Computed values

Compound; Case; Method; Remark; Result
amorphous gallium-zinc oxide (5:1 Ga:Zn); O atom (bonded to 2 Ga and 1 Zn at 1.83 to 1.97 Å) (the lower in coupling of 2 such), quenched sample no. 7, free of defects; r²SCAN; "such values missed their lab check; a learned potential made the glass"; "¹⁷O quadrupolar coupling constant C_Q 5.40 MHz; EFG asymmetry parameter η 0.42"
amorphous indium gallium zinc oxide with an atomic ratio of In:Ga:Zn = 2:3:1; "O atom (bonded to 1 Ga and 2 Zn; 3.82 Å from the defect) at an O vacancy holding one H (charge +1; as H on metal; the missing O was bonded to 1 In and 2 Ga; nearest metals Ga at 1.8 Å, In at 1.9 Å, Ga at 2.8 Å, Ga at 3.3 Å and Ga at 3.4 Å)"; HSE06 on r2SCAN geometries; "such values missed their lab check; a learned potential made the glass"; ¹⁷O quadrupolar coupling constant C_Q 4.73 MHz
amorphous gallium-zinc oxide (1:1 Ga:Zn); "O atom (bonded to 1 Ga and 3 Zn; 3.70 Å from the defect) at interstitial H (charge +1; as a hydroxyl; nearest metals Ga at 2.3 Å, Zn at 2.4 Å, Zn at 2.5 Å, Ga at 2.7 Å and Ga at 2.8 Å)"; r²SCAN; "such values missed their lab check; a learned potential made the glass"; "¹⁷O quadrupolar coupling constant C_Q 1.14 MHz; EFG asymmetry parameter η 0.89"
amorphous In-Ga-Zn oxide (In:Ga:Zn = 3:1:1); "O atom (bonded to 4 In; 3.45 Å from the defect) at an O vacancy (charge 0; the missing O was bonded to 2 In and 2 Zn; nearest metals Zn at 1.4 Å, Zn at 1.5 Å, In at 2.4 Å, In at 2.6 Å and Zn at 3.6 Å)"; r²SCAN; "such values missed their lab check; a learned potential made the glass"; "¹⁷O quadrupolar coupling constant C_Q 3.73 MHz; EFG asymmetry parameter η 0.66"
amorphous indium-gallium oxide (1:5 In:Ga); "O atom (bonded to 3 Ga; 1.59 Å from the defect) at interstitial H (charge +1; as a hydroxyl; nearest metals Ga at 2.3 Å, Ga at 2.5 Å, Ga at 2.6 Å, Ga at 3.0 Å and Ga at 3.2 Å)"; LAK on r2SCAN geometries; "such values missed their lab check; a learned potential made the glass"; ¹⁷O quadrupolar coupling constant C_Q 2.76 MHz
amorphous In-Ga-Zn oxide (In:Ga:Zn = 3:2:1); O atom (bonded to 2 Ga and 1 Zn at 1.84 to 2.00 Å), defect-free, quenched sample 8; HSE06 on r2SCAN geometries; "such values missed their lab check; a learned potential made the glass"; ¹⁷O quadrupolar coupling constant C_Q 5.95 MHz
amorphous indium-zinc oxide (2:1 In:Zn); "O atom (neighbours In at 2.14 Å (which has 5 O), In at 2.19 Å (5 O), In at 2.31 Å (4 O), In at 2.54 Å (6 O); 2.1 Å from the defect) at an O vacancy (charge 0; the missing O was bonded to 3 In; nearest metals In at 1.9 Å, In at 2.0 Å, In at 2.5 Å, Zn at 3.0 Å and Zn at 3.1 Å)"; HSE06 on r2SCAN geometries; "such values missed their lab check; a learned potential made the glass"; "¹⁷O quadrupolar coupling constant C_Q 3.26 MHz; EFG asymmetry parameter η 0.32"
amorphous indium-zinc oxide (1:1 In:Zn); O atom (bonded to 3 In and 1 Zn at 2.08 to 2.19 Å), quenched sample no. 7, free of defects; HSE06 on r2SCAN geometries; "such values missed their lab check; a learned potential made the glass"; ¹⁷O quadrupolar coupling constant C_Q 3.63 MHz
amorphous indium-zinc oxide (1:2 In:Zn); "O atom (bonded to 1 In and 3 Zn; 2.88 Å from the defect) at an O vacancy holding one H (charge -1; as H on metal; the missing O was bonded to 2 In and 2 Zn; nearest metals Zn at 1.9 Å, In at 1.9 Å, Zn at 2.4 Å, In at 2.6 Å and Zn at 3.0 Å)"; LAK on r2SCAN geometries; "such values missed their lab check; a learned potential made the glass; it may ionize in a larger cell; metals trap two of the electrons, and in HSE06 such forms are almost never as stable as charge +1; the sign means little, as η is near 1"; ¹⁷O quadrupolar coupling constant C_Q 3.26 MHz
amorphous indium-gallium oxide (1:1 In:Ga); "O atom (bonded to 2 In and 1 Ga; 2.53 Å from the defect) at interstitial H (charge -1; as H on metal; nearest metals In at 1.7 Å, Ga at 2.7 Å, In at 2.8 Å, Ga at 2.8 Å and Ga at 3.4 Å)"; LAK on r2SCAN geometries; "such values missed their lab check; a learned potential made the glass; usually not the lowest form at this charge"; ¹⁷O quadrupolar coupling constant C_Q 4.93 MHz
amorphous indium-gallium oxide (2:1 In:Ga); "O atom (bonded to 2 In and 1 Ga; to 3 In and 1 Ga without the defect; 2.61 Å from the defect) at interstitial H (charge -1; as a hydroxyl; nearest metals Ga at 2.4 Å, In at 2.5 Å, In at 2.7 Å, In at 2.7 Å and In at 2.8 Å)"; HSE06 on r2SCAN geometries; "such values missed their lab check; a learned potential made the glass; metals trap two of the electrons, and in HSE06 such forms are almost never as stable as charge +1"; ¹⁷O quadrupolar coupling constant C_Q -3.51 MHz
amorphous gallium-zinc oxide (2:1 Ga:Zn); "O atom (of a hydroxyl; neighbours Ga at 2.00 Å (which has 3 O), Zn at 2.07 Å (5 O), Zn at 2.23 Å (4 O); H at 0.986 Å; 0.99 Å from the defect) at interstitial H (charge -1; as a hydroxyl; nearest metals Zn at 2.4 Å, Ga at 2.4 Å, Ga at 2.4 Å, Zn at 2.5 Å and Ga at 2.6 Å)"; LAK on r2SCAN geometries; "such values missed their lab check; a learned potential made the glass; metals trap two of the electrons; includes a lasting rearrangement of the glass"; "¹⁷O quadrupolar coupling constant C_Q -5.09 MHz; EFG asymmetry parameter η 0.62"
amorphous In-Zn oxide (In:Zn = 5:1); "O atom (bonded to 4 In; 3.11 Å from the defect) at interstitial H (charge +1; as a hydroxyl; nearest metals In at 2.6 Å, In at 2.6 Å, In at 2.6 Å, In at 2.8 Å and Zn at 2.8 Å)"; LAK on r2SCAN geometries; "such values missed their lab check; a learned potential made the glass; includes a lasting rearrangement of the glass"; ¹⁷O quadrupolar coupling constant C_Q 2.69 MHz
amorphous InGaZnO4 cooled from the melt at 3 K/ps; "O atom (bonded to 2 In and 2 Zn; 3.55 Å from the defect) at an O vacancy holding two H (charge 0; as two H on metals; the missing O was bonded to 2 In and 2 Zn; nearest metals In at 2.0 Å, Zn at 2.0 Å, Zn at 2.2 Å, In at 2.7 Å and Ga at 3.3 Å)"; r²SCAN; "such values missed their lab check; a learned potential made the glass; the sign means little, as η is near 1"; "¹⁷O quadrupolar coupling constant C_Q 3.34 MHz; EFG asymmetry parameter η 0.90"
amorphous indium gallium zinc oxide with an atomic ratio of In:Ga:Zn = 1:2:1; O atom (bonded to 2 Ga and 1 Zn at 1.83 to 1.94 Å), quenched sample no. 8, free of defects; r²SCAN; "such values missed their lab check; a learned potential made the glass"; "¹⁷O quadrupolar coupling constant C_Q 5.27 MHz; EFG asymmetry parameter η 0.16"
amorphous-phase Ga2O3; "O atom (bonded to 4 Ga; to 3 Ga without the defect; 2.59 Å from the defect) at an O vacancy holding two H (charge 0; as two H on metals; the missing O was bonded to 3 Ga; nearest metals Ga at 1.8 Å, Ga at 1.9 Å, Ga at 2.0 Å, Ga at 2.8 Å and Ga at 3.2 Å)"; r²SCAN; "such values missed their lab check; a learned potential made the glass"; "¹⁷O quadrupolar coupling constant C_Q -4.05 MHz; EFG asymmetry parameter η 0.87"
amorphous indium-gallium oxide (1:2 In:Ga); "O atom (bonded to 2 In and 1 Ga; 3.66 Å from the defect) at an O vacancy holding two H (charge +2; as one H on metal and a hydroxyl; the missing O was bonded to 2 In and 1 Ga; nearest metals Ga at 1.9 Å, In at 2.3 Å, In at 2.4 Å, In at 3.4 Å and Ga at 3.5 Å)"; LAK on r2SCAN geometries; "such values missed their lab check; a learned potential made the glass; includes a lasting rearrangement of the glass"; ¹⁷O quadrupolar coupling constant C_Q 5.25 MHz
amorphous indium gallium zinc oxide with an atomic ratio of In:Ga:Zn = 2:1:3; "O atom (bonded to 1 In and 3 Zn; 3.29 Å from the defect) at an O vacancy holding one H (charge +1; as H on metal; the missing O was bonded to 1 In, 1 Ga and 2 Zn; nearest metals Zn at 1.8 Å, Zn at 1.9 Å, In at 2.2 Å, Ga at 2.3 Å and Zn at 3.4 Å)"; r²SCAN; "such values missed their lab check; a learned potential made the glass"; "¹⁷O quadrupolar coupling constant C_Q -3.20 MHz; EFG asymmetry parameter η 0.27"
amorphous In-Zn oxide (In:Zn = 1:5); O atom (bonded to 1 In and 3 Zn at 1.94 to 2.23 Å), defect-free, quenched sample 3; r²SCAN; "such values missed their lab check; a learned potential made the glass"; "¹⁷O quadrupolar coupling constant C_Q -2.40 MHz; EFG asymmetry parameter η 0.56"